Computed values

Q: What does DFT (r2SCAN) give for monoclinic Cu2 La1 O4 (space group C2/m)?
A: The shear elastic modulus is 44 GPa and the modulus of elasticity is 114 GPa.

Q: What does DFT (r2SCAN) give for Na12Sr4Cd4GeTe12 (space group I23)?
A: The shear elastic modulus is 9 GPa and the modulus of elasticity is 23 GPa.

Task: estimate the DFT (r2SCAN) result for trigonal Ca1 O6 Ru2 (space group P-31m).
Answer: shear elastic modulus 49 GPa and modulus of elasticity 129 GPa

Q: What does DFT (r2SCAN) give for CoNiBe6 (space group Fm-3m)?
A: The shear elastic modulus is 74 GPa and the modulus of elasticity is 191 GPa.

Q: What does DFT (r2SCAN) give for monoclinic Cu1 Li2 O3 (space group C2/m)?
A: The shear elastic modulus is 70 GPa and the modulus of elasticity is 175 GPa.

Task: estimate the DFT-PBEsol result for hexagonal Ge3 Hf5 Os1 (space group P63/mcm).
Answer: shear elastic modulus 60 GPa and modulus of elasticity 158 GPa

Task: estimate the DFT (r2SCAN) result for SrC3F (space group P-3m1).
Answer: shear elastic modulus 73 GPa and modulus of elasticity 183 GPa

Task: estimate the r²SCAN+rVV10 result for triclinic ordered Cs2ZnSn0.5Ge0.5Te4 (space group P-1).
Answer: shear elastic modulus 7 GPa and modulus of elasticity 19 GPa

Q: What does r²SCAN+rVV10 give for monoclinic As1 Te2 (space group C2)?
A: The shear elastic modulus is 20 GPa and the modulus of elasticity is 50 GPa.

Task: estimate the r²SCAN+rVV10 result for tetragonal Nb1 Te7 Zr2 (space group I4/mmm).
Answer: shear elastic modulus 60 GPa and modulus of elasticity 147 GPa

Q: What does DFT (r2SCAN) give for SrSnTe2 (space group C2/m)?
A: The shear elastic modulus is 23 GPa and the modulus of elasticity is 57 GPa.

Q: What does DFT (r2SCAN) give for tetragonal Au1 Cu1 Hf2 Zr2 (space group P4/mmm)?
A: The shear elastic modulus is 53 GPa and the modulus of elasticity is 141 GPa.

Task: estimate the DFT (r2SCAN) result for tetragonal Al1 Ti1 Zn2 (space group P4/mmm).
Answer: shear elastic modulus 82 GPa and modulus of elasticity 198 GPa

Task: estimate the r²SCAN+rVV10 result for beta-BiI (space group C2/m).
Answer: shear elastic modulus 7 GPa and modulus of elasticity 18 GPa

Q: What does r²SCAN+U give for triclinic Cr2 Ge1 O11 Ti3 (space group P-1)?
A: The shear elastic modulus is 109 GPa and the modulus of elasticity is 279 GPa.

Q: What does r²SCAN+U give for Ag3CuO4 (space group C2/c)?
A: The shear elastic modulus is 27 GPa and the modulus of elasticity is 74 GPa.

Task: estimate the DFT (r2SCAN) result for hexagonal ordered Ta0.5Nb0.5N (space group P63/mmc).
Answer: shear elastic modulus 238 GPa and modulus of elasticity 582 GPa

Q: What does DFT (LDA) give for Pd3Zn (space group P4/mmm)?
A: The shear elastic modulus is 65 GPa and the modulus of elasticity is 176 GPa.

Task: estimate the DFT (r2SCAN) result for cubic Al2 Au2 Ba3 O5 (space group I213).
Answer: shear elastic modulus 36 GPa and modulus of elasticity 93 GPa

Task: estimate the r²SCAN+rVV10 result for cubic Li1 Pt1 Ti1 Tl1 (space group F-43m).
Answer: shear elastic modulus 48 GPa and modulus of elasticity 129 GPa

Task: estimate the r²SCAN+U result for cubic Cr3 Ni2 O12 Rb2 (space group P213).
Answer: shear elastic modulus 36 GPa and modulus of elasticity 88 GPa

Task: estimate the r²SCAN+rVV10 result for cubic Au1 Mg2 Pt1 (space group Fm-3m).
Answer: shear elastic modulus 32 GPa and modulus of elasticity 87 GPa

Task: estimate the r²SCAN+U result for VO2F (space group Pbam).
Answer: shear elastic modulus 20 GPa and modulus of elasticity 48 GPa

Q: What does DFT (r2SCAN) give for monoclinic Co1 Fe1 P2 (space group P21/c)?
A: The shear elastic modulus is 142 GPa and the modulus of elasticity is 348 GPa.